When Y incorporated on the Zr sublattice next to Ta incorporated on the Zr sublattice in baddeleyite (ZrO2) (charge -1, spin 1/2, about C1 symmetry, nucleus: O with 3 Zr at 2.12 to 2.30 Å and 1 Ta at 2.19 Å, 2.19 Å from the atom with the most spin) is calculated with r2SCAN on HSE06 geometries, the e²qQ/h for ¹⁷O is -1.23 MHz and the N↑ − N↓ in the atom's Voronoi cell is 0.036 electrons.
When a vacancy on the O sublattice next to Sr incorporated on the Hf sublattice in monoclinic HfO2 (P21/c) (charge -1, spin 1/2, on the O site with 3 Hf at a mean 2.08 Å, about C1 symmetry, nucleus: O with 4 Hf at 2.15 to 2.29 Å, 2.15 Å from the atom with the most spin) is calculated with r2SCAN on HSE06 geometries, the e²qQ/h for ¹⁷O is -0.96 MHz and the N↑ − N↓ in the atom's Voronoi cell is 0.018 electrons.